Calculated properties

Formula; Case; Functional; Remark; Result
Re(0001) with 1.0 F per nm² on its terrace; etch step *ReO3 + *F → ReO3F(g) (the Re is an adatom, and takes F from the terrace), 1.05 nm² cell; rev-vdW-DF2//r2SCAN+rVV10; "not checked against measurements; the product is barely a minimum"; activation energy of the reverse reaction, measured from the adsorbed products 0.03 eV
O-vacancy defect near the interface of an amorphous HfO₂ film on amorphous In₃GaZn₂O₈; 0.1 Å into the amorphous HfO2 from interface 1, total charge +2, reaction: H in the O vacancy + H on a nearby anion → the vacancy + H2; DFT-r2SCAN; "one path at one site in one model; the products have a lower arrangement; not checked against measurements"; "reverse energy barrier 0.23 eV; energy difference between final and initial states, E_f − E_i 0.24 eV"
Si dangling bond with two C back-bonds and one N back-bond near the nitridated SiO₂/4H-SiC(11-20) interface; 0.6 Å into the 4H-SiC from interface 1, total charge 0, reaction: Si• + H2O → Si-OH + H; RPBE; "one path at one site in one model; an end point may not be fully relaxed; more than one step, with one saddle converged; the path dips below its end; not checked against measurements"; reverse energy barrier 0.73 eV
bare rutile SnO2(110); reaction SiMe3(NMe2) → SiMe3* + NMe2* (dissociative adsorption), 1.29 nm² cell; rev-vdW-DF2//r2SCAN+rVV10; "r2SCAN+rVV10 missed its lab check on barriers; a spin crossing wasn't calculated; charge probably enters the slab's conduction band, so it's sensitive to the k-mesh and method; sensitive to the slab's thickness; the path was followed in a higher electronic state"; barrier for the reverse reaction 1.80 eV
O-vacancy defect near the interface of an amorphous Al₂O₃ film on amorphous InGaZnO₄; 1.4 Å into the amorphous Al2O3 from interface 2, total charge +1, reaction: H in the O vacancy → the vacancy + H on a nearby anion; DFT-r2SCAN; "one path at one site in one model; the products have a lower arrangement; not checked against measurements"; "reverse energy barrier 1.14 eV; energy difference between final and initial states, E_f − E_i 1.38 eV"
regular O atom near the a-Al₂O₃/a-In₃GaZn₂O₈ interface; 6.8 Å into the amorphous In3GaZn2O8 from interface 1, total charge +1, reaction: O-H → H on another O, sought towards the channel's middle; DFT-r2SCAN; "one path at one site in one model; the products have a lower arrangement; not checked against measurements"; reverse energy barrier 0.14 eV
α-cristobalite SiO2(101) with 4.9 single silanols per nm²; "etch step (*NH)(*O)2SiF + H(g) → (*O)2SiHF + *NH• (H• breaking the Si-N back bond, from the Si side; NH in place of one of the site's O neighbours), 1.63 nm² cell"; rev-vdW-DF2//r2SCAN+rVV10; "r2SCAN+rVV10 missed its lab check on barriers; semilocal DFT tends to lower or remove radicals' barriers; the product is barely a minimum; the saddle may be that of another motion"; reverse activation barrier, E_a,rev 0.05 eV
Si(100)-(2×1), with one Cl on each dimer atom; etch step (*Si)2(*SiCl)Si• + IF5(g) → (*Si)2(*SiCl)SiF + IF4(g) (the dangling bond taking F from IF5), 1.18 nm² cell; HSE06-D3(BJ)//r2SCAN+rVV10; "this method missed its lab check on barriers; its electronic state is in doubt; semilocal DFT tends to lower or remove radicals' barriers"; "activation energy of the reverse reaction, measured from the adsorbed products 1.96 eV; effective activation energy E_a,eff (largest uphill climb from any state to a later one, desorption included) 0.35 eV"
GaN(10-10), with one OH on each top Ga and one H on each top N; etch step *Ga + *OH + HCl(g) → *Ga-Cl + H2O(g) (HCl turning OH into H2O), 0.99 nm² cell; rev-vdW-DF2//r2SCAN+rVV10; "not checked against measurements; a higher saddle may lie on the way; the saddle covers only a later part of the step; the saddle covers only part of the step"; activation energy of the reverse reaction starting from the adsorbed products 0.48 eV
O-vacancy defect near the Al₂O₃–In₀.₅Ga₀.₅As(001) (cation-terminated) interface; 5.8 Å into the amorphous Al2O3 from interface 1, the upper cation-terminated (001) face of In0.5Ga0.5As against Al2O3, total charge +1, reaction: H in the O vacancy → the vacancy + H on a nearby anion; DFT-r2SCAN; "one path at one site in one model; the products have a lower arrangement; not checked against measurements"; "reverse energy barrier 0.07 eV; energy difference between final and initial states, E_f − E_i 2.37 eV"
regular O atom near the a-HfO₂/a-InGaZnO₄ interface; 1.8 Å into the amorphous HfO2 from interface 2, total charge +1, reaction: O-H → H on another O, sought towards the channel's middle; DFT-HSE06; "one path at one site in one model; the products have a lower arrangement; not checked against measurements"; "reverse energy barrier 0.13 eV; energy difference between final and initial states, E_f − E_i 0.72 eV"
Si dangling bond back-bonded to three O atoms near the interface of SiO₂ on Si₀.₇₅Ge₀.₂₅(001) strained to Si; 3.6 Å into the amorphous SiO2 from interface 2, total charge 0, reaction: Si-F + H2O → Si-OH + HF; DFT-r2SCAN; "one path at one site in one model; the products have a lower arrangement; not checked against measurements"; "reverse energy barrier 0.65 eV; energy difference between final and initial states, E_f − E_i 0.63 eV"
near-interface N dangling bond with mixed back bonds (two Si, one Al) for Si₃N₄ on polar-oriented Al₀.₂₅Ga₀.₇₅N; 1.2 Å into the amorphous Si3N4 from interface 1, the metal face, (0001), of Al0.25Ga0.75N against Si3N4, total charge 0, reaction: N• + H2 → N-H + H; r2SCAN+rVV10; "one path at one site in one model; the released atom ends up bonded, not free; an end point may not be fully relaxed; not checked against measurements"; reverse energy barrier 0.57 eV
trivalent Si center back-bonded to two Si atoms and one O atom near the Si(001)/SiO₂ interface; 1.2 Å into the Si from interface 1, total charge 0, reaction: Si• + H2O → Si-OH + H; DFT-r2SCAN; "one path at one site in one model; the released atom ends up bonded, not free; an end point may not be fully relaxed; more than one step, with one saddle converged; not checked against measurements"; reverse energy barrier 1.29 eV
clean Mo(110); "reaction MoCl4* → MoCl3* + Cl* (further dissociation; following MoCl5 → MoCl4* + Cl*; the grafted Mo is bonded to four Mo of the surface), 1.12 nm² cell"; rev-vdW-DF2//r2SCAN+rVV10; "not checked against measurements; other bonds change too"; barrier for the reverse reaction 0.69 eV
near-interface N dangling bond with mixed back bonds (two Si, one Ga) for Si₃N₄ on polar-oriented GaN; 1.3 Å into the amorphous Si3N4 from interface 1, the Ga face, (0001), of GaN against Si3N4, total charge 0, reaction: N• + H2 → N-H + H; r2SCAN+rVV10; "one path at one site in one model; the H2 is bound to the site; the released atom ends up bonded, not free; a doubtful saddle; no saddle lies above both ends; not checked against measurements"; reverse energy barrier 0.42 eV
O-vacancy defect near the interface of an amorphous HfO₂ film on amorphous Al₂O₃; 5.0 Å into the amorphous Al2O3 from interface 1, total charge +1, reaction: H in the O vacancy → the vacancy + H on a nearby anion; HISS; "one path at one site in one model; the products have a lower arrangement; not checked against measurements"; "reverse energy barrier 0.14 eV; energy difference between final and initial states, E_f − E_i 2.99 eV"
otherwise clean Ge(001)-2×1; "reaction SiH2* → SiH* + H* (decomposition of an adsorbed fragment; the group's H moves to a surface Ge atom that is bonded to its site) bridging neighbouring atoms of two dimers in one row (Ge and Sn), 2.56 nm² cell"; rev-vdW-DF2//r2SCAN+rVV10; "r2SCAN+rVV10 missed its lab check on barriers; other bonds change too; the surface rearranged as it relaxed"; barrier for the reverse reaction 0.21 eV
an O vacancy near the interface of amorphous Al2O3 on amorphous InGa3Zn2O8; 5.1 Å into the amorphous Al2O3 from interface 2, total charge 0, reaction: the O vacancy + H2 → 2 H on its cations; r2SCAN+rVV10; "one path at one site in one model; not checked against measurements"; reverse energy barrier 1.68 eV
GaAs(110), with one OH on each top Ga and one H on each top As; etch step *Ga + *OH + HBr(g) → *Ga-Br + H2O(g) (HBr turning OH into H2O), 1.35 nm² cell; HSE06-D3(BJ)//r2SCAN+rVV10; "not checked against measurements; a higher saddle may lie on the way; the saddle covers only a later part of the step; the saddle covers only part of the step; the surface is metastable, as it has a lower form"; activation energy of the reverse reaction, measured from the adsorbed products 0.59 eV
O-vacancy defect near the interface of an amorphous HfO₂ film on amorphous In₂O₃; 0.6 Å into the amorphous In2O3 from interface 1, total charge +2, reaction: H in the O vacancy + H on a nearby anion → the vacancy + H2; HISS; "one path at one site in one model; not checked against measurements"; reverse energy barrier 0.31 eV
otherwise H-terminated 4H-SiC(0001) with bilayer steps; reaction CH3* + H* → CH4(g) (recombinative desorption) at two neighbouring atoms of a step's edge (C-CH3 and C-H), 2.62 nm² cell; ωB97M-V//r2SCAN+rVV10; "r2SCAN+rVV10 missed its lab check on barriers; a higher saddle may lie on the way; a spin crossing wasn't calculated; its electronic state is in doubt; the saddle covers only part of the step"; reverse reaction barrier relative to the adsorbed product state 0.78 eV
dangling bond on a silicon atom with two nitrogen and one oxygen nearest neighbors, in the vicinity of the Si₄O₅N₂/Si(001) interface; 1.9 Å into the amorphous Si4O5N2 from interface 1, total charge 0, reaction: Si-H + NH3 → Si-NH2 + H2; DFT-r2SCAN; "one path at one site in one model; a route with other bond changes is lower; an end point may not be fully relaxed; more than one step, with one saddle converged; not checked against measurements"; reverse energy barrier 2.55 eV
O-vacancy defect near the interface of an amorphous HfO₂ film on amorphous InGa₃Zn₂O₈; 1.0 Å into the amorphous HfO2 from interface 1, total charge +2, reaction: H in the O vacancy + H on a nearby anion → the vacancy + H2; HISS; "one path at one site in one model; the H2 is bound to the site; the end is hardly a minimum; not checked against measurements"; reverse energy barrier 0.04 eV